Task: estimate the r2SCAN result for a Ga atom (bonded to 6 O; to 5 O without the defect; 2.84 Å from the defect) at interstitial H (charge -1; as a hydroxyl; nearest metals In at 2.5 Å, In at 2.7 Å, In at 2.8 Å, Ga at 2.8 Å and Ga at 2.9 Å) in amorphous In-Ga-Zn oxide (In:Ga:Zn = 10:1:1) (remark: not checked against measurements; a learned potential made the glass; it may ionize in a larger cell; metals trap two of the electrons, and in HSE06 such forms are almost never as stable as charge +1; without the cell's charged background, about 0.2 eV higher per unit of positive charge; with the core hole its sign may differ).
Answer: initial-state ΔBE(Ga 1s) vs. the Ga mean in the defect-free film -0.36 eV and Ga 1s binding energy shift in the initial-state approximation, relative to the same atom without the defect -0.25 eV

Q: What does r2SCAN give for a Ga atom (bonded to 4 O; to 5 O without the defect; 2.23 Å from the defect) at an O vacancy (charge +2; the missing O was bonded to 1 Ga and 3 Zn; nearest metals Ga at 2.2 Å, Zn at 2.7 Å, Zn at 2.8 Å, Zn at 2.8 Å and Zn at 3.1 Å) in amorphous ternary oxide containing gallium and zinc in a mole ratio of 1 to 1 (remark: not checked against measurements; a learned potential made the glass; includes a lasting rearrangement of the glass; without the cell's charged background, about 0.2 eV higher per unit of positive charge; with the core hole its sign may differ)?
A: The initial-state ΔBE(Ga 1s) vs. the Ga mean in the defect-free film is 0.42 eV and the Ga 1s binding energy shift in the initial-state approximation, relative to the same atom without the defect is 0.51 eV.

Task: estimate the r2SCAN result for a Ga atom (bonded to 4 O; 3.27 Å from the defect) at interstitial H (charge -1; as H on metal; nearest metals In at 1.9 Å, In at 1.9 Å, Ga at 3.2 Å, Ga at 3.3 Å and Ga at 3.3 Å) in amorphous multicomponent oxide with In, Ga and Zn cations in a mole ratio of 3:1:1 (remark: not checked against measurements; a learned potential made the glass; usually not the lowest form at this charge; without the cell's charged background, about 0.2 eV higher per unit of positive charge; with the core hole its sign may differ).
Answer: initial-state ΔBE(Ga 1s) vs. the Ga mean in the defect-free film 0.02 eV and Ga 1s binding energy shift in the initial-state approximation, relative to the same atom without the defect -0.18 eV

Task: estimate the r2SCAN result for a Ga atom (bonded to 4 O and 1 H; to 4 O without the defect; 1.76 Å from the defect) at an O vacancy with one H 2.8 Å away (charge -1; as H on metal; the missing O was bonded to 2 Ga and 1 Zn; the metals nearest to the vacant site are Ga at 1.5 Å, Ga at 1.5 Å, Zn at 2.6 Å, Ga at 3.5 Å and Zn at 3.5 Å) in amorphous Ga-Zn oxide (Ga:Zn = 2:1) (remark: not checked against measurements; a learned potential made the glass; metals trap two of the electrons; without the cell's charged background, about 0.2 eV higher per unit of positive charge; with the core hole its sign may differ).
Answer: initial-state ΔBE(Ga 1s) vs. the Ga mean in the defect-free film -0.34 eV and Ga 1s binding energy shift in the initial-state approximation, relative to the same atom without the defect -0.55 eV

Q: What does r2SCAN give for a Ga atom (bonded to 4 O; 3.24 Å from the defect) at interstitial H (charge -1; as H on metal; nearest metals Ga at 1.6 Å, Zn at 1.8 Å, Ga at 2.8 Å, Ga at 2.9 Å and In at 3.1 Å) in amorphous multicomponent oxide with In, Ga and Zn cations in a mole ratio of 1:4:1 (remark: not checked against measurements; a learned potential made the glass; usually not the lowest form at this charge; includes a lasting rearrangement of the glass; without the cell's charged background, about 0.2 eV higher per unit of positive charge; with the core hole its sign may differ)?
A: The initial-state ΔBE(Ga 1s) vs. the Ga mean in the defect-free film is 0.06 eV and the Ga 1s binding energy shift in the initial-state approximation, relative to the same atom without the defect is -0.06 eV.

Task: estimate the r2SCAN result for a Ga atom (bonded to 4 O; 3.52 Å from the defect) at an O vacancy (charge 0; the missing O was bonded to 1 In and 2 Ga; nearest metals Ga at 1.2 Å, In at 2.2 Å, Ga at 2.6 Å, Ga at 2.8 Å and Ga at 3.5 Å) in amorphous ternary oxide containing indium and gallium in a mole ratio of 1 to 2 (remark: not checked against measurements; a learned potential made the glass; with the core hole its sign may differ).
Answer: initial-state ΔBE(Ga 1s) vs. the Ga mean in the defect-free film -0.24 eV and Ga 1s binding energy shift in the initial-state approximation, relative to the same atom without the defect 0.01 eV

Q: What does r2SCAN give for a Ga atom (bonded to 5 O; 3.84 Å from the defect) at interstitial H (charge -1; as H on metal; nearest metals Ga at 1.6 Å, Ga at 1.9 Å, Ga at 2.6 Å, Ga at 2.9 Å and Ga at 3.0 Å) in amorphous ternary oxide containing indium and gallium in a mole ratio of 1 to 5 (remark: not checked against measurements; a learned potential made the glass; usually not the lowest form at this charge; without the cell's charged background, about 0.2 eV higher per unit of positive charge; with the core hole its sign may differ)?
A: The initial-state ΔBE(Ga 1s) vs. the Ga mean in the defect-free film is 0.13 eV and the Ga 1s binding energy shift in the initial-state approximation, relative to the same atom without the defect is -0.04 eV.

Q: What does r2SCAN give for a Ga atom (bonded to 4 O; 3.98 Å from the defect) at interstitial H (charge -1; as H on metal; nearest metals Ga at 1.7 Å, In at 2.1 Å, Zn at 3.5 Å, Ga at 3.6 Å and Ga at 3.8 Å) in amorphous multicomponent oxide with In, Ga and Zn cations in a mole ratio of 1:2:1 (remark: not checked against measurements; a learned potential made the glass; usually not the lowest form at this charge; includes a lasting rearrangement of the glass; without the cell's charged background, about 0.2 eV higher per unit of positive charge; with the core hole its sign may differ)?
A: The initial-state ΔBE(Ga 1s) vs. the Ga mean in the defect-free film is -0.23 eV and the Ga 1s binding energy shift in the initial-state approximation, relative to the same atom without the defect is 0.32 eV.

Q: What does r2SCAN give for a Ga atom (bonded to 5 O; 3.50 Å from the defect) at interstitial H (charge +1; as a hydroxyl; nearest metals In at 2.3 Å, In at 2.6 Å, In at 2.7 Å, In at 2.7 Å and Ga at 3.0 Å) in amorphous ternary oxide containing indium and gallium in a mole ratio of 2 to 1 (remark: not checked against measurements; a learned potential made the glass; without the cell's charged background, about 0.2 eV higher per unit of positive charge; with the core hole its sign may differ)?
A: The initial-state ΔBE(Ga 1s) vs. the Ga mean in the defect-free film is -0.05 eV and the Ga 1s binding energy shift in the initial-state approximation, relative to the same atom without the defect is -0.04 eV.

Q: What does r2SCAN give for a Ga atom (bonded to 5 O; 2.56 Å from the defect) at interstitial H (charge -1; as a hydroxyl; nearest metals Ga at 2.3 Å, Ga at 2.5 Å, Ga at 2.6 Å, Zn at 2.7 Å and Ga at 2.9 Å) in amorphous Ga-Zn oxide (Ga:Zn = 5:1) (remark: not checked against measurements; a learned potential made the glass; metals trap two of the electrons; without the cell's charged background, about 0.2 eV higher per unit of positive charge; with the core hole its sign may differ)?
A: The initial-state ΔBE(Ga 1s) vs. the Ga mean in the defect-free film is -0.18 eV and the Ga 1s binding energy shift in the initial-state approximation, relative to the same atom without the defect is 0.15 eV.

Q: What does r2SCAN give for a Ga atom (neighbours O at 1.85, 1.88, 1.89 and 1.91 Å; nearest metal Zn at 2.93 Å; 2.15 Å from the defect) at an O vacancy (charge +2; the missing O was bonded to 1 In and 2 Ga; nearest metals Ga at 1.9 Å, In at 2.0 Å, Ga at 2.2 Å, In at 2.9 Å and Ga at 3.6 Å) in amorphous multicomponent oxide with In, Ga and Zn cations in a mole ratio of 2:3:1 (remark: not checked against measurements; a learned potential made the glass; includes a lasting rearrangement of the glass; without the cell's charged background, about 0.2 eV higher per unit of positive charge; with the core hole its sign may differ)?
A: The initial-state ΔBE(Ga 1s) vs. the Ga mean in the defect-free film is 0.47 eV and the Ga 1s binding energy shift in the initial-state approximation, relative to the same atom without the defect is 0.49 eV.

Task: estimate the r2SCAN result for a Ga atom (bonded to 4 O; 3.90 Å from the defect) at an O vacancy holding one H (charge -1; as H on metal; the missing O was bonded to 2 Ga and 1 Zn; nearest metals Ga at 1.5 Å, Ga at 1.5 Å, Zn at 2.0 Å, Zn at 3.8 Å and In at 3.8 Å) in amorphous-phase InGaZnO4 (remark: not checked against measurements; a learned potential made the glass; metals trap two of the electrons, and in HSE06 such forms are almost never as stable as charge +1; without the cell's charged background, about 0.2 eV higher per unit of positive charge; with the core hole its sign may differ).
Answer: initial-state ΔBE(Ga 1s) vs. the Ga mean in the defect-free film -0.02 eV and Ga 1s binding energy shift in the initial-state approximation, relative to the same atom without the defect 0.00 eV

Q: What does r2SCAN give for a Ga atom (bonded to 4 O; 2.89 Å from the defect) at interstitial H (charge +1; as a hydroxyl; nearest metals Ga at 2.2 Å, Zn at 2.3 Å, Zn at 2.3 Å, Zn at 2.7 Å and Zn at 2.8 Å) in amorphous In-Ga-Zn oxide (In:Ga:Zn = 1:3:6) (remark: not checked against measurements; a learned potential made the glass; includes a lasting rearrangement of the glass; without the cell's charged background, about 0.2 eV higher per unit of positive charge; with the core hole its sign may differ)?
A: The initial-state ΔBE(Ga 1s) vs. the Ga mean in the defect-free film is 0.21 eV and the Ga 1s binding energy shift in the initial-state approximation, relative to the same atom without the defect is 0.13 eV.

Q: What does r2SCAN give for a Ga atom (bonded to 4 O; 1.68 Å from the defect) at an O vacancy (charge 0; the missing O was bonded to 2 In and 1 Ga; nearest metals In at 1.6 Å, Ga at 1.7 Å, In at 2.4 Å, Zn at 3.3 Å and In at 3.6 Å) in amorphous multicomponent oxide with In, Ga and Zn cations in a mole ratio of 5:1:6 (remark: not checked against measurements; a learned potential made the glass; it may ionize in a larger cell; with the core hole its sign may differ)?
A: The initial-state ΔBE(Ga 1s) vs. the Ga mean in the defect-free film is 0.37 eV and the Ga 1s binding energy shift in the initial-state approximation, relative to the same atom without the defect is 0.30 eV.

Q: What does r2SCAN give for a Ga atom (bonded to 5 O; 3.52 Å from the defect) at an O vacancy with one H 3.0 Å away (charge -1; as H on metal; the missing O was bonded to 3 Ga; the metals nearest to the vacant site are Ga at 1.0 Å, Ga at 1.8 Å, Ga at 2.5 Å, Ga at 3.0 Å and Ga at 3.2 Å) in amorphous-phase Ga2O3 (remark: not checked against measurements; a learned potential made the glass; metals trap two of the electrons; includes a lasting rearrangement of the glass; without the cell's charged background, about 0.2 eV higher per unit of positive charge; with the core hole its sign may differ)?
A: The initial-state ΔBE(Ga 1s) vs. the Ga mean in the defect-free film is -0.26 eV and the Ga 1s binding energy shift in the initial-state approximation, relative to the same atom without the defect is -0.28 eV.

Q: What does r2SCAN give for a Ga atom (bonded to 4 O; to 5 O without the defect; 2.95 Å from the defect) at an O vacancy with one H 4.2 Å away (charge -1; as H on metal; the missing O was bonded to 1 In and 2 Ga; the metals nearest to the vacant site are Zn at 1.7 Å, In at 1.8 Å, In at 2.3 Å, In at 2.4 Å and Ga at 3.5 Å) in amorphous multicomponent oxide with In, Ga and Zn cations in a mole ratio of 4:1:1 (remark: not checked against measurements; a learned potential made the glass; metals trap two of the electrons, and in HSE06 such forms are almost never as stable as charge +1; without the cell's charged background, about 0.2 eV higher per unit of positive charge; with the core hole its sign may differ)?
A: The initial-state ΔBE(Ga 1s) vs. the Ga mean in the defect-free film is 0.25 eV and the Ga 1s binding energy shift in the initial-state approximation, relative to the same atom without the defect is 0.13 eV.

Q: What does r2SCAN give for a Ga atom (bonded to 4 O; 3.85 Å from the defect) at an O vacancy (charge +2; the missing O was bonded to 3 In; nearest metals In at 2.5 Å, In at 2.6 Å, In at 3.0 Å, Zn at 3.2 Å and Zn at 3.4 Å) in amorphous multicomponent oxide with In, Ga and Zn cations in a mole ratio of 3:1:2 (remark: not checked against measurements; a learned potential made the glass; without the cell's charged background, about 0.2 eV higher per unit of positive charge; with the core hole its sign may differ)?
A: The initial-state ΔBE(Ga 1s) vs. the Ga mean in the defect-free film is 0.38 eV and the Ga 1s binding energy shift in the initial-state approximation, relative to the same atom without the defect is -0.03 eV.

Task: estimate the r2SCAN result for a Ga atom (bonded to 4 O; 3.15 Å from the defect) at interstitial H (charge -1; as H on metal; nearest metals Zn at 1.8 Å, In at 1.9 Å, Ga at 2.6 Å, Ga at 3.0 Å and In at 3.0 Å) in amorphous In-Ga-Zn oxide (In:Ga:Zn = 3:2:1) (remark: not checked against measurements; a learned potential made the glass; usually not the lowest form at this charge; without the cell's charged background, about 0.2 eV higher per unit of positive charge; with the core hole its sign may differ).
Answer: initial-state ΔBE(Ga 1s) vs. the Ga mean in the defect-free film -0.10 eV and Ga 1s binding energy shift in the initial-state approximation, relative to the same atom without the defect -0.01 eV

Q: What does r2SCAN give for a Ga atom (bonded to 4 O; 3.64 Å from the defect) at an O vacancy holding one H (charge +1; as H on metal; the missing O was bonded to 2 In and 1 Ga; nearest metals Ga at 1.7 Å, In at 2.2 Å, In at 2.3 Å, In at 3.6 Å and In at 3.7 Å) in amorphous In-Ga oxide (In:Ga = 1:1) (remark: not checked against measurements; a learned potential made the glass; without the cell's charged background, about 0.2 eV higher per unit of positive charge; with the core hole its sign may differ)?
A: The initial-state ΔBE(Ga 1s) vs. the Ga mean in the defect-free film is -0.09 eV and the Ga 1s binding energy shift in the initial-state approximation, relative to the same atom without the defect is -0.01 eV.

Q: What does r2SCAN give for a Ga atom (bonded to 4 O; 3.05 Å from the defect) at interstitial H (charge -1; as H on metal; nearest metals Zn at 1.6 Å, Zn at 1.6 Å, Ga at 3.0 Å, Zn at 3.5 Å and Zn at 3.6 Å) in amorphous ternary oxide containing gallium and zinc in a mole ratio of 1 to 2 (remark: not checked against measurements; a learned potential made the glass; usually not the lowest form at this charge; includes a lasting rearrangement of the glass; without the cell's charged background, about 0.2 eV higher per unit of positive charge; with the core hole its sign may differ)?
A: The initial-state ΔBE(Ga 1s) vs. the Ga mean in the defect-free film is -0.40 eV and the Ga 1s binding energy shift in the initial-state approximation, relative to the same atom without the defect is 0.15 eV.

Q: What does r2SCAN give for a Ga atom (bonded to 4 O; 3.52 Å from the defect) at interstitial H (charge -1; as a hydroxyl; nearest metals Zn at 2.3 Å, Zn at 2.5 Å, Zn at 2.8 Å, Zn at 3.0 Å and Zn at 3.4 Å) in amorphous ternary oxide containing gallium and zinc in a mole ratio of 1 to 5 (remark: not checked against measurements; a learned potential made the glass; metals trap two of the electrons, and in HSE06 such forms are almost never as stable as charge +1; includes a lasting rearrangement of the glass; without the cell's charged background, about 0.2 eV higher per unit of positive charge; with the core hole its sign may differ)?
A: The initial-state ΔBE(Ga 1s) vs. the Ga mean in the defect-free film is -0.26 eV and the Ga 1s binding energy shift in the initial-state approximation, relative to the same atom without the defect is 0.01 eV.

Q: What does r2SCAN give for a Ga atom (with a share of the trapped electrons; neighbours O at 1.85, 2.00 and 2.00 Å; nearest metal In at 2.67 Å; 3.93 Å from the defect) at interstitial H (charge -1; as a hydroxyl; nearest metals Zn at 2.5 Å, Zn at 2.6 Å, Zn at 2.6 Å, Zn at 2.6 Å and In at 2.7 Å) in amorphous multicomponent oxide with In, Ga and Zn cations in a mole ratio of 1:1:2 (remark: not checked against measurements; a learned potential made the glass; it may ionize in a larger cell; metals trap two of the electrons, and in HSE06 such forms are almost never as stable as charge +1; includes a lasting rearrangement of the glass; without the cell's charged background, about 0.2 eV higher per unit of positive charge; with the core hole its sign may differ)?
A: The initial-state ΔBE(Ga 1s) vs. the Ga mean in the defect-free film is 0.20 eV and the Ga 1s binding energy shift in the initial-state approximation, relative to the same atom without the defect is 0.21 eV.

Q: What does r2SCAN give for a Ga atom (bonded to 5 O; 3.89 Å from the defect) at an O vacancy (charge 0; the missing O was bonded to 2 In and 1 Zn; nearest metals In at 1.9 Å, Zn at 2.3 Å, Zn at 2.6 Å, In at 2.7 Å and Zn at 3.2 Å) in amorphous In-Ga-Zn oxide (In:Ga:Zn = 2:1:2) (remark: not checked against measurements; a learned potential made the glass; it may ionize in a larger cell; with the core hole its sign may differ)?
A: The initial-state ΔBE(Ga 1s) vs. the Ga mean in the defect-free film is -0.30 eV and the Ga 1s binding energy shift in the initial-state approximation, relative to the same atom without the defect is -0.15 eV.

Task: estimate the r2SCAN result for a Ga atom (bonded to 4 O; 2.94 Å from the defect) at interstitial H (charge -1; as H on metal; nearest metals In at 1.8 Å, In at 1.9 Å, Zn at 2.8 Å, Ga at 2.9 Å and Zn at 3.2 Å) in amorphous multicomponent oxide with In, Ga and Zn cations in a mole ratio of 5:1:3 (remark: not checked against measurements; a learned potential made the glass; usually not the lowest form at this charge; without the cell's charged background, about 0.2 eV higher per unit of positive charge; with the core hole its sign may differ).
Answer: initial-state ΔBE(Ga 1s) vs. the Ga mean in the defect-free film -0.20 eV and Ga 1s binding energy shift in the initial-state approximation, relative to the same atom without the defect 0.22 eV